Computed values

[RPBE ΔSCF on r²SCAN+rVV10 geometries] bare (110) face of RuAl, surface Ru atom (bonded to 6 Al and 4 Ru, and to Al of the adsorbate; level with the adsorbate-free surface's top heavy atom) beside intact adsorbed AlHMe2, at a coverage of 1.00/nm² (remark: its lab check passed, but had no case like this; partly dissociated, with a bond stretched by over 18%; at best metastable, as a reacted form is lower): core-level Ru 3d5/2 binding-energy shift (relative to the substrate's own line) = -0.13 eV